Zr2NiGa3 (space group R-3m)
functional: r²SCAN
density: 7.72 g/cm³
energy above competing phases: 64 meV/atom
cohesive energy: 4.70 eV/atom
states at Fermi level: 0.21 per eV per atom